First-principles data

compound  case  theory  remark  result
intermediate in the aqueous cleavage of the Si-F bond of Si(OSiH3)(OH)2-F (a cluster model of fluorinated SiO2) by water (helped by HF)  3 further explicit waters, etchant at 1 mol/L, associative path; at this point: adduct  ωB97M-V/SMD//B3LYP-D4  -  Wiberg index of the scissile Si–F bond to the leaving group 0.49; intrinsic atomic orbital (IAO) charge on the Si center 1.92 e; net atomic charge of the leaving F from IAO population analysis -0.64 e
Si(OSiH3)(OH)2–F species in the aqueous phase  before any attack on the bond shown by the dash  ωB97M-V/SMD//B3LYP-D4  -  Wiberg index of the scissile Si–F bond to the leaving group 0.62; intrinsic atomic orbital (IAO) charge on the Si center 2.03 e; net atomic charge of the leaving F from IAO population analysis -0.59 e; HOMO energy -11.373 eV; E(LUMO) (may correspond to a diffuse state) 0.613 eV
second transition state in the aqueous cleavage of the Si-F bond of SiH(SiH3)2-F (a cluster model of silicon after a halogen's etch) by OH⁻  3 further explicit waters, etchant at 1 mol/L, associative path; at this point: Si-F breaks  ωB97M-V/SMD//B3LYP-D4  -  Wiberg index of the scissile Si–F bond to the leaving group 0.20; intrinsic atomic orbital (IAO) charge on the Si center 0.76 e; net atomic charge of the leaving F from IAO population analysis -0.69 e
second transition state in the aqueous cleavage of the Si-F bond of SiH3-F by acid hydrolysis with H3O⁺  3 further explicit waters, etchant at 1 mol/L, associative path; at this point: Si-F breaks and H transfer  ωB97M-V/SMD//B3LYP-D4  -  Wiberg index of the scissile Si–F bond to the leaving group 0.23; intrinsic atomic orbital (IAO) charge on the Si center 1.01 e; net atomic charge of the leaving F from IAO population analysis -0.54 e
second transition state in the aqueous cleavage of the Si-F bond of Si(OH)F2-F by acid hydrolysis with H3O⁺  3 further explicit waters, etchant at 1 mol/L, associative path; at this point: H transfer  ωB97M-V/SMD//B3LYP-D4  -  Wiberg index of the scissile Si–F bond to the leaving group 0.60; intrinsic atomic orbital (IAO) charge on the Si center 2.03 e; net atomic charge of the leaving F from IAO population analysis -0.60 e
the first transition state in the aqueous cleavage of the Si-F bond of Si(OSiH3)3-F (a cluster model of fluorinated SiO2) by H3PO4  3 further explicit waters, etchant at 1 mol/L, associative path; at this point: Si-O forms  ωB97M-V/SMD//B3LYP-D4  -  Wiberg index of the scissile Si–F bond to the leaving group 0.55; intrinsic atomic orbital (IAO) charge on the Si center 1.93 e; net atomic charge of the leaving F from IAO population analysis -0.60 e; Wiberg bond index of the forming Si–O bond 0.23
intermediate in the aqueous cleavage of the Si-F bond of SiH3-F by acid hydrolysis with H3O⁺  3 further explicit waters, etchant at 1 mol/L, associative path; at this point: adduct  ωB97M-V/SMD//B3LYP-D4  -  Wiberg index of the scissile Si–F bond to the leaving group 0.52; intrinsic atomic orbital (IAO) charge on the Si center 1.07 e; net atomic charge of the leaving F from IAO population analysis -0.65 e; WBI(Si–O, new bond) 0.23
second intermediate in the aqueous cleavage of the Si-F bond of Si(OSiH3)3-F (a cluster model of fluorinated SiO2) by water  3 further explicit waters, in pure water, associative path; at this point: adduct  ωB97M-V/SMD//B3LYP-D4  -  Wiberg index of the scissile Si–F bond to the leaving group 0.53; intrinsic atomic orbital (IAO) charge on the Si center 1.93 e; net atomic charge of the leaving F from IAO population analysis -0.63 e
second transition state in the aqueous cleavage of the Si-F bond of Si(OSiH3)3-F (a cluster model of fluorinated SiO2) by water (helped by NH4⁺)  3 further explicit waters, etchant at 1 mol/L, associative path; at this point: H transfer  ωB97M-V/SMD//B3LYP-D4  -  Wiberg index of the scissile Si–F bond to the leaving group 0.47; intrinsic atomic orbital (IAO) charge on the Si center 1.90 e; net atomic charge of the leaving F from IAO population analysis -0.62 e
second transition state in the aqueous cleavage of the Si-F bond of Si(OH)3-F by water (helped by F⁻)  3 further explicit waters, etchant at 1 mol/L, associative path; at this point: H transfer  ωB97M-V/SMD//B3LYP-D4  the vibrations don't confirm a saddle  Wiberg index of the scissile Si–F bond to the leaving group 0.49; intrinsic atomic orbital (IAO) charge on the Si center 1.92 e; net atomic charge of the leaving F from IAO population analysis -0.66 e
the first transition state in the aqueous cleavage of the Si-F bond of Si(OH)2F-F by OH⁻  3 further explicit waters, etchant at 1 mol/L, associative path; at this point: Si-O forms and H transfer  ωB97M-V/SMD//B3LYP-D4  -  Wiberg index of the scissile Si–F bond to the leaving group 0.56; intrinsic atomic orbital (IAO) charge on the Si center 1.99 e; net atomic charge of the leaving F from IAO population analysis -0.63 e; Wiberg bond index of the forming Si–O bond 0.22
second transition state in the aqueous cleavage of the Si-F bond of Si(SiH3)3-F (a cluster model of silicon after a halogen's etch) by HO2⁻ (keeping its O-O bond)  3 further explicit waters, etchant at 1 mol/L, associative path; at this point: Si-F breaks  ωB97M-V/SMD//B3LYP-D4  -  Wiberg index of the scissile Si–F bond to the leaving group 0.17; intrinsic atomic orbital (IAO) charge on the Si center 0.57 e; net atomic charge of the leaving F from IAO population analysis -0.65 e
second transition state in the aqueous cleavage of the Si-F bond of Si(OH)2F-F by water  3 further explicit waters, in pure water, associative path; at this point: H transfer  ωB97M-V/SMD//B3LYP-D4  -  Wiberg index of the scissile Si–F bond to the leaving group 0.49; intrinsic atomic orbital (IAO) charge on the Si center 1.96 e; net atomic charge of the leaving F from IAO population analysis -0.66 e
second transition state in the aqueous cleavage of the Si-F bond of SiH2(SiH3)-F (a cluster model of silicon after a halogen's etch) by water  3 further explicit waters, in pure water, associative path; at this point: 2 H transfers  ωB97M-V/SMD//B3LYP-D4  -  Wiberg index of the scissile Si–F bond to the leaving group 0.35; intrinsic atomic orbital (IAO) charge on the Si center 0.91 e; net atomic charge of the leaving F from IAO population analysis -0.67 e
first intermediate in the aqueous cleavage of the Si-F bond of Si(OSiH3)(OH)2-F (a cluster model of fluorinated SiO2) by water  3 further explicit waters, in pure water, associative path; at this point: adduct  ωB97M-V/SMD//B3LYP-D4  -  Wiberg index of the scissile Si–F bond to the leaving group 0.50; intrinsic atomic orbital (IAO) charge on the Si center 1.92 e; net atomic charge of the leaving F from IAO population analysis -0.64 e
third intermediate in the aqueous cleavage of the Si-F bond of Si(OSiH3)3-F (a cluster model of fluorinated SiO2) by water  3 further explicit waters, in pure water, associative path; at this point: adduct  ωB97M-V/SMD//B3LYP-D4  -  Wiberg index of the scissile Si–F bond to the leaving group 0.46; intrinsic atomic orbital (IAO) charge on the Si center 1.90 e; net atomic charge of the leaving F from IAO population analysis -0.63 e
second intermediate in the aqueous cleavage of the Si-F bond of SiH2(SiH3)-F (a cluster model of silicon after a halogen's etch) by water  3 further explicit waters, in pure water, associative path; at this point: adduct  ωB97M-V/SMD//B3LYP-D4  -  Wiberg index of the scissile Si–F bond to the leaving group 0.42; intrinsic atomic orbital (IAO) charge on the Si center 0.93 e; net atomic charge of the leaving F from IAO population analysis -0.69 e; WBI(Si–O, new bond) 0.44
transition state in the aqueous cleavage of the Si-F bond of Si(SiH3)3-F (a cluster model of silicon after a halogen's etch) by water (helped by NH4⁺)  3 further explicit waters, etchant at 1 mol/L, direct path with no adduct; at this point: Si-O forms, Si-F breaks and 4 H transfers  ωB97M-V/SMD//B3LYP-D4  -  Wiberg index of the scissile Si–F bond to the leaving group 0.21; intrinsic atomic orbital (IAO) charge on the Si center 0.48 e; net atomic charge of the leaving F from IAO population analysis -0.65 e; Wiberg bond index of the forming Si–O bond 0.53
the third transition state in the aqueous cleavage of the Si-F bond of Si(OH)F2-F by water  3 further explicit waters, in pure water, associative path; at this point: Si-F breaks  ωB97M-V/SMD//B3LYP-D4  -  Wiberg index of the scissile Si–F bond to the leaving group 0.17; intrinsic atomic orbital (IAO) charge on the Si center 2.02 e; net atomic charge of the leaving F from IAO population analysis -0.63 e
second transition state in the aqueous cleavage of the Si-F bond of Si(OH)3-F by water (helped by HF)  3 further explicit waters, etchant at 1 mol/L, associative path; at this point: Si-F breaks and H transfer  ωB97M-V/SMD//B3LYP-D4  -  Wiberg index of the scissile Si–F bond to the leaving group 0.24; intrinsic atomic orbital (IAO) charge on the Si center 1.91 e; net atomic charge of the leaving F from IAO population analysis -0.62 e